{"compound": "Cu4Ni4Rh", "space_group": "I4/mmm", "system": "(100)-oriented surface, 7.6-Å-thick slab", "method": "r2SCAN+rVV10", "net spin moment [Bohr magnetons per atom]": 0.42}
{"compound": "Mn6Nb7", "space_group": "R-3m", "system": "(10-11)-oriented surface, 12.6-Å-thick slab", "method": "r²SCAN", "remark": "doubtful: two programs disagree under PBEsol", "net spin moment [Bohr magnetons per atom]": 1.01}
{"compound": "Au2EuGe2", "space_group": "I4/mmm", "system": "(100)-oriented surface, 6.6-Å-thick slab", "method": "HISS", "net spin moment [Bohr magnetons per atom]": 1.46}
{"compound": "Eu2PBr", "space_group": "R-3m", "system": "(10-10)-oriented surface, 3.6-Å-thick slab", "method": "PBEsol", "net spin moment [Bohr magnetons per atom]": 3.46}
{"compound": "CuSrO6I", "space_group": "P312", "system": "(11-20)-oriented surface, 7.7-Å-thick slab", "method": "r2SCAN+D4", "net spin moment [Bohr magnetons per atom]": 0.07}
{"compound": "Fe6SiGe2", "space_group": "P-62m", "system": "(10-10)-oriented surface, 5.6-Å-thick slab", "method": "PBEsol+SOC", "net spin moment [Bohr magnetons per atom]": 1.43}
{"compound": "AlMn5Nb4", "space_group": "P4/mmm", "system": "(110)-oriented surface, 6.4-Å-thick slab", "method": "HSE06", "net spin moment [Bohr magnetons per atom]": 0.98}
{"compound": "Co2NiGe2", "space_group": "P-6m2", "method": "r²SCAN", "remark": "not the ground state", "net spin moment [Bohr magnetons per atom]": 0.50}
{"compound": "Ir4Mn", "space_group": "I4/m", "system": "(110)-oriented surface, 4.2-Å-thick slab", "method": "r²SCAN", "remark": "not the ground state", "net spin moment [Bohr magnetons per atom]": 0.80}
{"compound": "AgCoRu2", "space_group": "P3m1", "system": "(11-20)-oriented surface, 8.1-Å-thick slab", "method": "PBEsol", "net spin moment [Bohr magnetons per atom]": 0.41}
{"compound": "CoPt3Cu4", "space_group": "P-1", "method": "r2SCAN+rVV10", "net spin moment [Bohr magnetons per atom]": 0.27}
{"compound": "MnSbS2Cl", "space_group": "Pnma", "method": "r2SCAN+rVV10", "remark": "not the ground state", "net spin moment [Bohr magnetons per atom]": 1.00}
{"compound": "Ga3NbTi4", "space_group": "I4/mcm", "method": "HSE06", "net spin moment [Bohr magnetons per atom]": 0.39}
{"compound": "FeMnTa2", "space_group": "P4/mmm", "system": "(110)-oriented surface, 4.3-Å-thick slab", "method": "r²SCAN", "net spin moment [Bohr magnetons per atom]": 0.56}
{"compound": "FeCo5Pd2", "space_group": "P3m1", "system": "(11-20) surface, 6.4 Å film", "method": "PBEsol", "net spin moment [Bohr magnetons per atom]": 1.54}
{"compound": "Fe3Al2B2", "space_group": "Cmmm", "system": "(110) surface, 8.5 Å film", "method": "HISS", "net spin moment [Bohr magnetons per atom]": 0.89}
{"compound": "Cu5Ni", "space_group": "P-3m1", "system": "(11-20)-oriented surface, 5.0-Å-thick slab", "method": "r²SCAN", "net spin moment [Bohr magnetons per atom]": 0.10}
{"compound": "Fe3Al2", "space_group": "Fdd2", "system": "(100) surface, 6.4 Å film", "method": "HSE06", "remark": "doubtful: the cells may differ in a second way, such as a distortion that only some of them made, so their differences needn't come from the stated change", "net spin moment [Bohr magnetons per atom]": 1.71}
{"compound": "Ga2Ce", "space_group": "P6/mmm", "system": "(11-20)-oriented surface, 6.3-Å-thick slab", "method": "BLYP+SOC", "net spin moment [Bohr magnetons per atom]": 0.34}
{"compound": "AuTi", "system": "(100)-oriented slab, ca. 14 Å thick, outermost gold exchanged for silver", "method": "PBEsol", "net spin moment [Bohr magnetons per atom]": 0.38}
{"compound": "ErRu2Sn", "space_group": "I4/mmm", "method": "PBEsol", "net spin moment [Bohr magnetons per atom]": 0.89}
{"compound": "Co3Ru", "space_group": "P-6m2", "system": "(11-20)-oriented surface, 3.8-Å-thick slab", "method": "HSE06", "net spin moment [Bohr magnetons per atom]": 1.86}
{"compound": "FeLiCs2Cl6", "space_group": "Fm-3m", "system": "(110)-oriented surface, 7.1-Å-thick slab", "method": "PBEsol", "remark": "not the ground state", "net spin moment [Bohr magnetons per atom]": 0.50}
{"compound": "Pt2CoZr", "space_group": "I4/mmm", "system": "(100)-oriented surface, 3.9-Å-thick slab", "method": "AM05", "net spin moment [Bohr magnetons per atom]": 0.38}
{"compound": "Co4RuZr5", "space_group": "P4/mmm", "system": "(101)-oriented surface, 9.3-Å-thick slab", "method": "r2SCAN+rVV10", "net spin moment [Bohr magnetons per atom]": 0.42}
{"compound": "MoWVGe6", "space_group": "Fmm2", "system": "(100)-oriented surface, 9.3-Å-thick slab", "method": "PBEsol", "net spin moment [Bohr magnetons per atom]": 0.11}
{"compound": "FeAgAsO4", "space_group": "I-4", "method": "PBEsol", "net spin moment [Bohr magnetons per atom]": 0.57}
{"compound": "Li2ReI6", "space_group": "P-31m", "method": "PBEsol", "remark": "not the ground state", "net spin moment [Bohr magnetons per atom]": 0.33}
{"compound": "Pd3NiCu2", "space_group": "P4/mmm", "method": "r²SCAN", "net spin moment [Bohr magnetons per atom]": 0.24}
{"compound": "PdIrBaO6", "space_group": "P312", "system": "(11-20)-oriented surface, 10.5-Å-thick slab", "method": "BEEF-vdW", "net spin moment [Bohr magnetons per atom]": 0.00}
{"compound": "VZrHfTe6", "space_group": "R3", "method": "LDA", "net spin moment [Bohr magnetons per atom]": 0.16}
{"compound": "Mn2MgCl6", "space_group": "C2/m", "system": "two-dimensional (2D) nanosheet, 2L", "method": "HISS", "remark": "not the ground state", "net spin moment [Bohr magnetons per atom]": 1.11}